Calculated properties

* MoRu (Pm-3m): GGA-PBEsol density of states within about 0.2 eV of the Fermi energy 2.103 states/eV per atom, mean Fermi velocity ⟨v<sub>F</sub>⟩ 3.339 10⁵ m/s, spin polarization near the Fermi level 7.55 %, largest on-site spin moment 0.143 Bohr magnetons